Calculations on ScNi2Pt2Au (space group Imm2, #44) with MACE-MPA-0 (machine-learned potential) (remark: doubtful: the cell and its end members may not have kept one structure) yield an energy of mixing ΔE_mix (reference states: ScNi4Au and ScPt4Au, both in space group F-43m) of -64.76 meV per atom.

With r2SCAN+rVV10, we obtain for ScNi3PtAu (space group R3m) (remark: doubtful: the cell and its end members may not have kept one structure) an energy of mixing ΔE_mix (reference states: ScNi4Au and ScPt4Au, both in space group F-43m) of -46.42 meV per atom.